Within r2SCAN+rVV10, triclinic Cr2RuS5 (P-1, No. 2) is found to have a density ρ of 4.49 g cm⁻³, an energy above the lowest-energy combination of other phases of 185 meV atom⁻¹, a cohesive energy (E_coh) of 4.45 eV/atom and a total density of states (TDOS) at EF of 0.09 per eV per atom.